{"formula": "VPt₂Ni₂", "sg": "C2/m", "xc": "r2SCAN", "mean distance from the V site to its 12 nearest neighbours [Å]": 2.623}